Computed values

Ru₂Pd₄NiPtGe₄ (space group I4̄2m) | SevenNet-l3i5 (machine-learned potential) | shear modulus (Hill average): 24.58 GPa | Young's modulus (Hill average): 70.20 GPa | highest zone-centre vibration of the computed cell: 280.7 cm⁻¹ | Poisson's ratio (Hill average): 0.428 | longitudinal speed of sound in a polycrystal: 4.293 km/s | transverse speed of sound in a polycrystal: 1.526 km/s
Ba₂RuInO₆ (space group Fm3̄m) | PBEsol (remark: not the ground state) | shear modulus (Hill average): 81.29 GPa | Young's modulus (Hill average): 207.5 GPa | elastic constant C11: 278.1 GPa | elastic constant C12: 92.66 GPa | elastic constant C44: 74.45 GPa | largest spin moment on one atom: 1.616 μB
trimanganese silicide (space group Pm3̄n) | PET-OMat-S (machine-learned potential) | shear modulus (Hill average): 122.0 GPa | Young's modulus (Hill average): 303.8 GPa | elastic constant C11: 374.3 GPa | elastic constant C12: 111.1 GPa | elastic constant C44: 115.9 GPa | Poisson's ratio (Hill average): 0.245
Cd2SiSeS3 (space group P1) | PET-OMAD-S (machine-learned potential) | shear modulus (Hill average): 18.86 GPa | Young's modulus (Hill average): 48.04 GPa | Poisson's ratio (Hill average): 0.274 | longitudinal speed of sound in a polycrystal: 3.715 km/s | transverse speed of sound in a polycrystal: 2.074 km/s | elastic Debye temperature: 241.2 K